DFT results

Mg₄AlInB₁₂ in Immm by LDA (remark: doubtful: it includes the strain energy of another functional's geometry) → E_mix (ref. Mg₂AlB₆ and Mg₂InB₆, both P6/mmm) 25.60 meV/atom